Computed values

Pu3Ga (Pm-3m), (111) surface, 5.1 Å film / LDA (remark: not the ground state) / surface formation energy: 1.42 J/m^2
Ga2AlB2P5(010) surface (Cm), 3.5-Å-thick slab / HSE06 / computed minimum direct band gap: 2.496 eV
intermetallic Fe3CoNi(11-20) surface (R3m), 4.9-Å-thick slab / PBEsol (remark: not the ground state) / nearest-neighbor distance averaged over all atoms: 2.359 angstrom / slab thickness between the outermost nuclei: 3.821 angstrom / shortest interatomic distance d_min: 2.316 angstrom
CaAu2GaAl (P4/nmm), (100) surface, 6.5 Å film / HSE06 (remark: doubtful) / density of states within about 0.2 eV of the Fermi energy: 0.323 states/eV per atom
intermetallic U2Ir2Sn (P4/mbm) / PET-OMat-S (machine-learned potential) / formation enthalpy: -0.54 eV per atom
intermetallic MgYScAl (F-43m), Hf(Y) center, substituted fraction x = 1/8 / SCAN / density of states within about 0.4 eV of the Fermi energy: 0.608 states/eV per atom
indium gallium selenide InGaSe3 (P21/m), two-dimensional structure, 1L / HSE06+D3(BJ) (remark: doubtful) / EA: 4.40 eV
PdAu3Al (C2/m), (001) surface, 18.4 Å film / PBEsol / work function: 4.74 eV
intermetallic YZnSn2(100) surface (P4/nmm), 8.6-Å-thick slab / rVV10 / computed band gap Eg: 0.00 eV
stannite-type Cu2ZnGeTe4, Ag(Cu) center, substituted fraction x = 1/8 / LDA / computed energy separation between the highest filled and lowest empty states: 0.000 eV
strontium ruthenium aluminum oxide Sr2RuAlO6 (Fm-3m), V(Sr)^× center, 40-atom supercell, referenced to the pure elements / PBEsol (remark: not the ground state) / energy of formation: 6.94 eV
Ta2W4PS9Se2 (P1), intermediate defect pair / r²SCAN+D3(BJ) / density of states within about 0.4 eV of the Fermi energy: 0.388 states/eV per atom / pair association energy (negative favors association): 0.012 eV